Simulation summary

c-elemental silicon, Se at a substitutional site next to a vacancy (Se_{Si}–V_{Si}), charge -1, spin 1/2, about Cs symmetry, nucleus: Se with 3 Si at 2.43 Å, part of the defect, 3.61 Å from the atom with the most spin by HSE06 (remark: sensitive to the k-mesh) -> Voronoi spin population of the atom 0.010 electrons, atomic p spin population ρ_p (PAW sphere) -0.001 electrons, d-projected spin magnetization within the atom's PAW sphere 0.001 electrons
4H-carborundum, B dopant on a C site next to an O dopant on a C site (B_{C}–O_{C}), 4H polytype, charge 0, spin 1/2, on the hexagonal site of C and the quasi-cubic site of C, about Cs symmetry, nucleus: Si with 4 C at 1.88 to 1.89 Å, 2.91 Å from the atom with the most spin by PBEsol on HSE06 geometries -> Voronoi spin population of the atom 0.029 electrons